Calculated properties

Calculations on Bi6Se5 (C2/m) with HSE12s+SOC yield a density of states within about 0.4 eV of the Fermi level of 0.415 states/eV per atom.

With DFT-PBEsol, we obtain for rubidium magnesium bismuth chloride (RbMgBiCl6) (P312) (at 1.5 GPa) a computed band gap of 3.92 eV.

Calculations on niobium sulfide (NbS3) (Cmcm) with MACE-MPA-0 (machine-learned potential) (remark: doubtful: it includes the strain energy of another functional's geometry) yield an energy of formation of -0.73 eV per atom.

With DFT-PBEsol, we obtain for AuSn2Sb3 (Cm) an energy of formation of 0.04 eV per atom.

Calculations on lithium zinc aluminum selenide (LiZn2AlSe4) (I-4) (same cell size and shape as LiCd2AlSe4) with PET-MAD-S 1.6 (machine-learned potential) yield a shear modulus (Hill average) of 23.75 GPa, a Young's modulus (Hill average) of 56.44 GPa, an elastic constant C11 of 52.73 GPa, an elastic constant C12 of 18.89 GPa, an elastic constant C13 of 18.83 GPa and an elastic constant C33 of 53.25 GPa.

Calculations on AsF3 (Ama2) with rev-vdW-DF2 yield a volume of 16.1 Å³ per atom.

With MS0, we obtain for Co2GeNiSi2 (P4/mmm) a density of states within about 0.2 eV of the Fermi level of 0.334 states/eV per atom, a spin polarisation near the Fermi level of -23.53 % and a largest spin moment on one atom of 0.794 μB.

Calculations on iron thallium germanide (Fe6TlGe) (P4/mmm) with DFT-PBEsol yield a volume of 12.6 Å³ per atom.

Calculations on lutetium gallium aluminum nitride (Lu3Ga2Al2N7) (R3m) with DFT-PBEsol yield a computed smallest direct gap of 1.008 eV.

With SOGGA11, we obtain for Pd3InSn2 (P-6m2) (at 2 GPa) a volume of 20.6 Å³ per atom.

Calculations on magnesium cadmium mercury sulfide (MgCd2Hg2S5) (R3m) (at 8 GPa) with revTPSS yield a computed band gap of 0.72 eV.

With BEEF-vdW, we obtain for SnAs4Se7 (P-3m1) a computed smallest direct gap of 0.562 eV.

With DFT-r2SCAN, we obtain for calcium tin fluoride (CaSnF6) (Fm-3m) a density of 3.008 g/cm³, a mean distance to the nearest neighbour of 2.009 Å, a lattice constant a of 8.445 Å and a mean distance from the Sn site to its 6 nearest neighbours of 1.975 Å.

With PET-OMat-S (machine-learned potential), we obtain for zirconium cobalt nickel germanide (Zr2CoNi3Ge3) (Amm2) ((001)-plane biaxial strain: +2%, cell clamped out of plane) an energy relative to the unstrained cell of 12.51 meV/atom and a mean in-plane stress, positive in tension of 6.586 GPa.

With PET-OMat-S (machine-learned potential), we obtain for BaSrPt2Ga3 intermetallic (Cm) a lowest optical phonon at the zone centre (negative if imaginary) of 50.97 cm⁻¹.

Calculations on V3MoC4 (P4/mmm) with DFT-r2SCAN yield a lattice constant a of 2.980 Å, a lattice constant c of 8.393 Å, a density of 6.613 g/cm³ and a mean distance to the nearest neighbour of 2.057 Å.